Calculated properties

formula & space group & system & functional & result \\
\hline
CsLaTa2O6 & Fm-3m & - & SCAN & ΔEf -2.89 eV atom⁻¹ \\
LuNb2Al4 & I4/mmm & +1% biaxial strain in the (001) plane & HSE06 & calculated energy gap 0.00 eV \\